{"compound": "structurally rearranged OH-functionalized amorphous InGaZnO₄ that has adsorbed 3.4 HF molecules per square nanometer", "system": "1.16 nm² cell", "method": "r²SCAN+rVV10", "remark": "a rebuilt layer, which a real surface needn't reach; from a provisional projection; one patch of a glass that a learned potential made", "mean ICOHP in the starting surface of the zinc–oxygen back bonds that remain intact, surface Zn subsequently bonded to 1 added F [eV]": -1.69, "average Zn-O back-bond ICOHP after surface modification (unbroken bonds, surface Zn with 1 added F) [eV]": -1.68}
{"compound": "initially bare a-HfO₂ with 15.1 HF adsorbed per nm²", "system": "1.20 nm² cell", "method": "r²SCAN+rVV10", "remark": "a rebuilt layer, which a real surface needn't reach; from a provisional projection; one patch of a glass that a learned potential made", "mean ICOHP in the starting surface of the hafnium–oxygen back bonds that remain intact, surface Hf subsequently bonded to 2 added F [eV]": -4.88, "average Hf-O back-bond ICOHP after surface modification (unbroken bonds, surface Hf with 2 added F) [eV]": -4.49}